First-principles data

Ge(001) with an overlayer of GeO2, O vacancy (charge 0; 1.5 Å into the amorphous GeO2 from the interface; nearest its centre are Ge at 1.4 Å, Ge at 1.5 Å and O at 2.4 Å) in a stack by PBEsol on HSE06 geometries (remark: atoms' shifts narrowly missed their lab check; one small model of the interface) → change in initial-state Ge 2p binding energy caused by the defect at one atom 1.4 Å from its centre 0.02 eV, change in initial-state Ge 2p binding energy caused by the defect at one atom 1.5 Å from its centre 0.15 eV, change in initial-state O 1s binding energy caused by the defect at one atom 2.4 Å from its centre -0.08 eV, defect-induced O 1s BE shift without final-state effects (one atom 2.7 Å from the defect center, lower signed value of the 2 site types there) -0.19 eV, initial-state O 1s BE shift due to the defect for the atom with the higher of 2 distinct values 2.7 Å from its center -0.12 eV, change in initial-state O 1s binding energy caused by the defect at one atom 2.9 Å from its centre -0.09 eV